r²SCAN+SOC run on CaTlSbCl6 (P312) finished: average volume per atom = 32.6 Å^3/atom
SCAN+rVV10 run on tetragonal Ta₂YSi₂C (P4/mmm, No. 123) finished: average volume per atom = 16.5 Å^3/atom
PET-MAD-S 1.6 (machine-learned potential) run on tetragonal CuAg₂PSe₄ (I4̄, No. 82) finished: average volume per atom = 23.4 Å^3/atom
HSE06+D3(BJ) run on trigonal PbHfSe₃Te (P3m1, No. 156), +0.8% biaxial strain parallel to (0001) finished: average volume per atom = 26.2 Å^3/atom